DFT results

According to r2SCAN meta-GGA, interstitial C at the asymmetric 35.4° grain boundary (1 -4 1)/(-11 -4 5) (Σ27) in fcc Cu (site ranked 47 of 65 from the most stable by a learned potential, 1.23 solute atoms per nm²) (remark: not checked against measurements) has a segregation energy, E_seg = E(segregated) − E(most stable site in bulk Cu) of -0.32 eV.